First-principles data

* the reaction Al(N(CH3)2)3F* → Al(N(CH3)2)3* + F* on Al/Ru-terminated RuAl(110): r2SCAN+rVV10//rev-vdW-DF2 (remark: this method puts whole depositions too far uphill; the slab's lower magnetic state isn't used) energy change of the surface reaction, each species adsorbed on its own 0.44 eV
* a 3-atom In cluster on bare β-Mo2N(001), unreacted with the surface: r2SCAN+rVV10 (remark: this method missed its lab check; the slab's magnetism may be an artefact) E(heaped or upright) − E(flat-lying) 0.86 eV
* aqueous conversion of [Hf(C2O4)2(OH)2(H2O)]²⁻ (pentagonal bipyramidal, singlet, ligand bound by 4 carboxyl O) to [Hf(C2O4)2(OH)2(H2O)2]²⁻ (dodecahedral, singlet, ligand bound by 4 carboxyl O), balanced by liquid water; ligand, in any protonation state: oxalate: PBE0-D3(BJ)/SMD//B3LYP-D4 with no outer waters (remark: not checked against measurements) standard free energy change ΔG° at 25 °C 31.9 kJ/mol
* reaction Cu(P(CH3)3)(Cp)* → Cu(P(CH3)3)* + (Cp)* on Al-terminated θ-CuAl2(001) precovered with 6.6 CH3 per nm², A = 1.83 nm²: RPBE//rev-vdW-DF2 (remark: the surface itself rearranges; the saddle has no imaginary mode on a rigid slab; the layer rearranges into a higher form than its reference, and a lower one may exist; the reactant is unbound in this method, so this means little) forward activation barrier from the adsorbed reactant 2.36 eV